Computed values

Crystal; System; Theory; Remark; Result
amorphous Si3N4 surface with 4.3 NH2 nm⁻² and 4.3 NH nm⁻²; "reaction RuO4 → RuO4* (in which the surface's Si-N bond parts) at a full inhibitor layer of HCOOH (bound by HCOOH + NH2* → CHO2* + NH3; 4.3 per nm²), 1.16 nm² supercell"; HSE06-D3(BJ)//r²SCAN+rVV10; "not checked against measurements; from a constrained structure, not a true saddle; its edge-sharing tetrahedra may be unusually reactive; one patch of a glass that a learned potential made; other bonds change too; the slab has a lower form"; "apparent barrier (transition state vs. separated reactants) 1.77 eV; surface reaction barrier starting from the adsorbed state 2.28 eV; ΔETS, inhibited minus uninhibited surface, each at its best site 1.21 eV"
AlCl3 on the 2×1 reconstructed Si(100) surface terminated by one Cl per dimer atom; molecular adsorbate, areal density 0.85 nm⁻²; ωB97M-V//r²SCAN+rVV10; "not checked against measurements; counts from the monomer, though the vapour can be largely dimers"; adsorption energy E_ads (negative = exothermic) -0.50 eV
zinc blende AlN with La on 8.33% of the cation sites; stress-free, one quasi-random Al44La4N48 cell; PBEsol; not checked against measurements; energy referenced to the wurtzite polymorph 87.9 meV per formula unit
the first intermediate in the aqueous oxidation of the Si-H bond of Si(SiH3)(NH2)(OH)-H (a cluster model of silicon with nitrogen) by H2O2; "3 further explicit waters, etchant at 1 mol/L, multistep oxidation; at this point: adduct"; ωB97M-V/SMD//B3LYP-D4; -; "Wiberg bond order (WBO) of the silicon–hydrogen bond to the leaving group 0.85; q_IAO(central Si) 1.16 e; IAO charge on the leaving H -0.20 e"